Computed values

FeCo4 (Immm), (001) surface, 6.3 Å film by vdW-DF-cx -> electronic DOS in a window of about ±0.2 eV centered on the Fermi energy 1.129 states/eV per atom, spin polarization ratio near the Fermi energy -71.83 %, largest local spin magnetic moment μ_spin 2.679 μ_B
EuO (Fm-3m), (110) surface, 8.8 Å film by r²SCAN (remark: doubtful: it includes the strain energy of another functional's geometry) -> E_surf 1.17 J/m2
Si3CGe2 (Cm), N substituting for C (site 1 of 2), 1 in 6 by rev-vdW-DF2 -> electronic DOS in a window of about ±0.4 eV centered on the Fermi energy 0.123 states/eV per atom
defect chalcopyrite CdGa2Se4 by HSEsol -> theoretical band gap 2.12 eV; vs experimental value: band gap 2.43 eV (defect chalcopyrite, 298 K)